Computed values

CIr₃Sc (Pm3̄m) by DFT-PBEsol → frequency of the lowest Γ-point optical mode (negative values denote imaginary frequencies) 60.93 cm^-1
GaNi₂Sc₂ (Immm), lattice parameters set to Sc₂Ni₂Si values by DFT-r2SCAN → frequency of the lowest Γ-point optical mode (negative values denote imaginary frequencies) 110.3 cm^-1
ordered Sn₀.₁₂₅Si₀.₈₇₅C (F4̄3m) by PET-OMAD-S (machine-learned potential) → frequency of the lowest Γ-point optical mode (negative values denote imaginary frequencies) 149.3 cm^-1, average κL at 300 K 141.1 W/(m K), mean κ_lat of the monoisotopic crystal at T = 300 K 172.8 W/(m K)
Ag₄Al (Immm) by EAM (force field) → frequency of the lowest Γ-point optical mode (negative values denote imaginary frequencies) 52.51 cm^-1
magnesium orthovanadate (Mg₃V₂O₈) (Cmce), +1.5% biaxial strain parallel to (100) by DFT-PBEsol → frequency of the lowest Γ-point optical mode (negative values denote imaginary frequencies) 137.8 cm^-1, mean electronic dielectric constant ε∞ 3.779, long-wavelength index of refraction (isotropic average) 1.944
Ga₃O₁₄Si₂TaZn₃ (P321) by DFT-PBEsol → frequency of the lowest Γ-point optical mode (negative values denote imaginary frequencies) -109.0 cm^-1, mean electronic dielectric constant ε∞ 4.098, long-wavelength index of refraction (isotropic average) 2.024, refractive index difference ne − no 0.069
As₃ScSe₆ (R3m) by PET-OMat-S+D3(BJ) (machine-learned potential) → frequency of the lowest Γ-point optical mode (negative values denote imaginary frequencies) 19.15 cm^-1
TiMo3S4Te4 (P3m1), +1% uniaxial strain along [11-20], other dimensions held by r2SCAN+D3(BJ) → frequency of the lowest Γ-point optical mode (negative values denote imaginary frequencies) 15.52 cm^-1
vanadium ditelluride (VTe₂) (P3̄m1) by BEEF-vdW → frequency of the lowest Γ-point optical mode (negative values denote imaginary frequencies) 95.51 cm^-1
chalcopyrite silver aluminum disulfide (I4̄2d) by DFT-r2SCAN → frequency of the lowest Γ-point optical mode (negative values denote imaginary frequencies) 36.29 cm^-1, average κL at 300 K 1.256 W/(m K), 300 K lattice thermal conductivity (LTC) transverse to the c axis 1.307 W/(m K), lattice thermal conductivity in the c direction at 300 K 1.154 W/(m K), mean κ_lat of the monoisotopic crystal at T = 300 K 1.261 W/(m K)
TiMoCSi (Pmm2) by PET-MAD-S 1.6 (machine-learned potential) → frequency of the lowest Γ-point optical mode (negative values denote imaginary frequencies) 94.23 cm^-1
BiLi₂Rb₄Sb (Amm2) by DFT-r2SCAN → frequency of the lowest Γ-point optical mode (negative values denote imaginary frequencies) 42.50 cm^-1
AgInSe2 (P3m1) by PET-OMat-S (machine-learned potential) → frequency of the lowest Γ-point optical mode (negative values denote imaginary frequencies) 32.32 cm^-1
BeCN₂ (I4̄2d), P = 3 GPa by DFT-PBEsol → frequency of the lowest Γ-point optical mode (negative values denote imaginary frequencies) 130.2 cm^-1, average κL at 300 K 26.29 W/(m K), 300 K lattice thermal conductivity (LTC) transverse to the c axis 20.40 W/(m K), lattice thermal conductivity in the c direction at 300 K 38.05 W/(m K), mean κ_lat of the monoisotopic crystal at T = 300 K 26.33 W/(m K)
Ag₂F₄Zn (I4̄) by DFT-HSE06 → frequency of the lowest Γ-point optical mode (negative values denote imaginary frequencies) 32.35 cm^-1
Na2CuAs (Cmcm), -1% uniaxial strain along [001] by SevenNet-l3i5 (machine-learned potential) → frequency of the lowest Γ-point optical mode (negative values denote imaginary frequencies) 83.94 cm^-1
GaZr₃ (P6₃/mmc) by DFT-HSE06 → frequency of the lowest Γ-point optical mode (negative values denote imaginary frequencies) 101.3 cm^-1
Pd2Cu2Zn (I4/mmm), on the lattice of Pd2Au2Zn by DFT-PBEsol → frequency of the lowest Γ-point optical mode (negative values denote imaginary frequencies) 65.34 cm^-1
B2NP (P-4m2), +2% biaxial strain in the (001) plane by DFT-r2SCAN → frequency of the lowest Γ-point optical mode (negative values denote imaginary frequencies) 417.4 cm^-1, average κL at 300 K 45.26 W/(m K), 300 K lattice thermal conductivity (LTC) transverse to the c axis 44.86 W/(m K), lattice thermal conductivity in the c direction at 300 K 46.05 W/(m K), mean κ_lat of the monoisotopic crystal at T = 300 K 46.99 W/(m K)
arsenic(III) selenide (As₂Se₃) (C2/m), uniaxial strain ε = +1.5% along [100] by rVV10 → frequency of the lowest Γ-point optical mode (negative values denote imaginary frequencies) 45.21 cm^-1
Sb₃Se₂ (R3̄m) by DFT-HSE06 → frequency of the lowest Γ-point optical mode (negative values denote imaginary frequencies) 33.09 cm^-1
Ge₂La₂NSc₂ (I4/mmm) by PET-MAD-S 1.6 (machine-learned potential) → frequency of the lowest Γ-point optical mode (negative values denote imaginary frequencies) 82.30 cm^-1
HgGeF6 (R-3) by PET-MAD-S 1.6 (machine-learned potential) → frequency of the lowest Γ-point optical mode (negative values denote imaginary frequencies) 96.92 cm^-1
ordered Cd₀.₄Zn₀.₆S₀.₄Se₀.₆ (R3m) by DFT-r2SCAN → frequency of the lowest Γ-point optical mode (negative values denote imaginary frequencies) 29.39 cm^-1